LDA run on R-type 2L-MoSe2 in a sliding-induced stacking transition from AbA BcB to AbA CaC, at -2% biaxial strain, sites lettered from the bottom, anions in capitals (remark: not checked against measurements) finished: energy of a shear domain wall (Frenkel-Kontorova model) = 1.072 eV/nm, energy of a tensile domain wall (Frenkel-Kontorova model) = 1.694 eV/nm, width of a tensile domain wall (Frenkel-Kontorova model) = 6.08 nm
r2SCAN+rVV10 run on antiparallel bilayer HfSe2 sliding from AbC AcB to AbC BaC stacking, under a vertical pressure of 8 GPa, sites lettered from the bottom, anions in capitals (remark: not checked against measurements) finished: energy of a shear domain wall (Frenkel-Kontorova model) = 1.425 eV/nm, energy of a tensile domain wall (Frenkel-Kontorova model) = 2.230 eV/nm, width of a tensile domain wall (Frenkel-Kontorova model) = 3.42 nm
optB86b-vdW run on R-type 2L-WSe2 in a sliding-induced stacking transition from AbA BcB to AbA CaC, at +2% biaxial strain, sites lettered from the bottom, anions in capitals (remark: not checked against measurements; sensitive to the choice of valence shells) finished: energy of a shear domain wall (Frenkel-Kontorova model) = 0.905 eV/nm, energy of a tensile domain wall (Frenkel-Kontorova model) = 1.421 eV/nm, width of a tensile domain wall (Frenkel-Kontorova model) = 6.00 nm
LDA run on antiparallel bilayer PtS2 sliding from AbC AcB to AbC BaC stacking, sites lettered from the bottom, anions in capitals (remark: not checked against measurements) finished: energy of a shear domain wall (Frenkel-Kontorova model) = 1.027 eV/nm, energy of a tensile domain wall (Frenkel-Kontorova model) = 1.709 eV/nm, width of a tensile domain wall (Frenkel-Kontorova model) = 4.54 nm
rev-vdW-DF2 run on a parallel bilayer of WS2 sliding from AbA BcB to AbA CaC stacking, at +4% biaxial strain, sites lettered from the bottom, anions in capitals (remark: not checked against measurements; sensitive to the choice of valence shells) finished: energy of a shear domain wall (Frenkel-Kontorova model) = 0.917 eV/nm, energy of a tensile domain wall (Frenkel-Kontorova model) = 1.463 eV/nm, width of a tensile domain wall (Frenkel-Kontorova model) = 5.79 nm
optB86b-vdW run on R-type 2L-MoS2 in a sliding-induced stacking transition from AbA BcB to AbA CaC, at -2% biaxial strain, sites lettered from the bottom, anions in capitals (remark: not checked against measurements; sensitive to the choice of valence shells) finished: energy of a shear domain wall (Frenkel-Kontorova model) = 0.973 eV/nm, energy of a tensile domain wall (Frenkel-Kontorova model) = 1.565 eV/nm, width of a tensile domain wall (Frenkel-Kontorova model) = 6.88 nm
LDA run on parallel bilayer InSe sliding from the AbbA BccB to the AbbA CaaC configuration, at -2% biaxial strain, sites lettered from the bottom, anions in capitals (remark: not checked against measurements) finished: energy of a shear domain wall (Frenkel-Kontorova model) = 0.656 eV/nm, energy of a tensile domain wall (Frenkel-Kontorova model) = 1.125 eV/nm, width of a tensile domain wall (Frenkel-Kontorova model) = 6.07 nm
r2SCAN+rVV10 run on antiparallel bilayer HfS2 sliding from AbC AcB to AbC BaC stacking, at +2% biaxial strain, sites lettered from the bottom, anions in capitals (remark: not checked against measurements) finished: energy of a shear domain wall (Frenkel-Kontorova model) = 0.677 eV/nm, energy of a tensile domain wall (Frenkel-Kontorova model) = 1.033 eV/nm, width of a tensile domain wall (Frenkel-Kontorova model) = 7.39 nm
LDA run on parallel-oriented BN bilayer during a lateral shift of its top layer from Ab Bc to Ab Ca stacking, at -2% biaxial strain, sites lettered from the bottom, anions in capitals (remark: not checked against measurements) finished: energy of a shear domain wall (Frenkel-Kontorova model) = 0.728 eV/nm, energy of a tensile domain wall (Frenkel-Kontorova model) = 1.224 eV/nm, width of a tensile domain wall (Frenkel-Kontorova model) = 11.32 nm
LDA run on 2L α-In2Se3 (tetrahedral sides outward, AbBcA/BaCcB → AbBcA/CbAaC sliding), at +2% biaxial strain, sites lettered from the bottom, anions in capitals (remark: not checked against measurements) finished: energy of a shear domain wall (Frenkel-Kontorova model) = 0.772 eV/nm, energy of a tensile domain wall (Frenkel-Kontorova model) = 1.370 eV/nm, width of a tensile domain wall (Frenkel-Kontorova model) = 5.16 nm
LDA run on an antiparallel bilayer of SnSe2 sliding from AbC AcB to AbC BaC stacking, at -2% biaxial strain, sites lettered from the bottom, anions in capitals (remark: not checked against measurements) finished: energy of a shear domain wall (Frenkel-Kontorova model) = 0.886 eV/nm, energy of a tensile domain wall (Frenkel-Kontorova model) = 1.484 eV/nm, width of a tensile domain wall (Frenkel-Kontorova model) = 5.04 nm
optB86b-vdW run on antiparallel bilayer PtSe2 sliding from AbC AcB to AbC BaC stacking, sites lettered from the bottom, anions in capitals (remark: not checked against measurements; sensitive to the choice of valence shells) finished: energy of a shear domain wall (Frenkel-Kontorova model) = 0.919 eV/nm, energy of a tensile domain wall (Frenkel-Kontorova model) = 1.533 eV/nm, width of a tensile domain wall (Frenkel-Kontorova model) = 4.51 nm